DFT results

monoclinic In5Ga2PSb6 in Cm | PBEsol+D3 | calculated HOMO-LUMO gap 0.000 eV
monoclinic CsClF2 in C2/m, S at the Cl position (SCl), 1 in 8 | LC-ωPBE | calculated HOMO-LUMO gap 8.159 eV | net spin magnetisation per cell 1 Bohr magnetons | maximum local spin moment 0.395 Bohr magnetons
orthorhombic Ag3VSe4 in Pmn2_1, Mo at the vanadium position (Mo_V), 1 in 4 | DD-RSH-CAM | calculated HOMO-LUMO gap 0.602 eV | net spin magnetisation per cell 1 Bohr magnetons | maximum local spin moment 0.768 Bohr magnetons
YAgPd6O8 in Pm-3, F substituting for O, 1 in 16 | r²SCAN | calculated HOMO-LUMO gap 0.000 eV
In3Al5N8 in Cm, Mg substituting for Al (site 4 of 5), 1 in 10 | RS-DDH | calculated HOMO-LUMO gap 0.000 eV | maximum local spin moment 0.168 Bohr magnetons
monoclinic Co3C2Se2O10 in C2/m | AM05 | calculated HOMO-LUMO gap 0.000 eV
rhombohedral Tl2HgGeBr6 in R3, Pt at the Tl position (PtTl) (site 1 of 2), 1 in 6 | DD-RSH-CAM | calculated HOMO-LUMO gap 1.519 eV | net spin magnetisation per cell 1 Bohr magnetons | maximum local spin moment 0.543 Bohr magnetons
tetragonal In4Ga2P3As3 in P-4m2, neutral In on the As site (InAs) (next to 4 Ga), 24-atom cell | HSE12s (remark: doubtful: the moment doesn't fit the electron count, so bands are partly filled on this k-mesh) | calculated HOMO-LUMO gap 0.000 eV | net spin magnetisation per cell 1 Bohr magnetons | maximum local spin moment 0.206 Bohr magnetons